## zinc-blende gallium arsenide, vanadium-on-Ga substitution, charge -1, spin 3/2, about C3v symmetry, nucleus: Ga with 4 As at 2.42 to 2.46 Å, 3.93 Å from the atom with the most spin, mean of 3 alike
PBEsol on HSE06 geometries results
remark: rough, as it's sensitive to the k-mesh; the isotropic part lacks core polarization
isotropic hyperfine parameter a(⁶⁹Ga): 18.8 MHz
dipolar hyperfine coupling T(⁶⁹Ga) (A∥ = A_iso + 2T): 0.44 MHz